[transition-state theory on HSE06-D3(BJ)//r2SCAN+rVV10] α-cristobalite SiO2(101) with 4.9 single silanols per nm², reaction Zn-O-H* + Zr(NMe2)4 → Zn-O-Zr(NMe2)3* + HNMe2 (next cycle's ligand exchange; following O-H* + ZnMe2 → O-ZnMe* + CH4 and then O-ZnMe* + H2O → O-Zn(OH)* + CH4; the grafted Zn is bonded to one O and one OH of the surface), 1.63 nm² cell (remark: r2SCAN+rVV10 missed its lab check on barriers; a barrierless path may exist; the products lie above the transition state): base-10 log of the elementary-step rate constant, in s⁻¹, from the adsorbed initial state at 100 °C = 10.3, base-10 log of the elementary-step rate constant, in s⁻¹, from the adsorbed initial state at 200 °C = 10.8, base-10 log of the elementary-step rate constant, in s⁻¹, from the adsorbed initial state at 300 °C = 11.2, base-10 log of the elementary-step rate constant, in s⁻¹, from the adsorbed initial state at 400 °C = 11.4